First-principles data

K$_{2}$CuAgHf$_{2}$S$_{6}$ (space group Amm2); DFT-HSE06 (remark: doubtful: the cell and its end members may not have kept one structure); energy of mixing from KCuHfS3 and KAgHfS3 in the Cmcm structure 2.649 meV/atom